First-principles data

- HfO$_{4}$Zr (Pc), La$_{Zr}$-Sc$_{Hf}$ pair, spin-1/2 center of approximate C1 symmetry in the -1 charge state, polar o-phase, Hf and Zr ordered on alternate (001) planes: PBEsol on HSE06 geometries (remark: this charge is never the stable one) spin population summed over all Hf atoms 0.01 electrons, spin population summed over all La atoms 0.04 electrons, spin population summed over all O atoms 0.98 electrons, spin population summed over all Sc atoms -0.01 electrons, spin population summed over all Zr atoms -0.01 electrons
- monoclinic HfO$_{2}$, Ti$_{Hf}$-N$_{i}$ pair, q = +2, S = 1/2, approximately C1 symmetry: r2SCAN on HSE06 geometries spin population summed over all Hf atoms 0.02 electrons, spin population summed over all N atoms 0.66 electrons, spin population summed over all O atoms 0.31 electrons, spin population summed over all Ti atoms 0.01 electrons